Task: estimate the PBE0@PBE result for the (11-20) surface of Al2PSb (R3m) (8.3 Å film).
Answer: electron affinity 3.60 eV

Q: What does DFT (PBE) give for InBP2 (11-20) (#160) (film 5.5 angstroms in thickness)?
A: The surface energy is 0.08 J/m².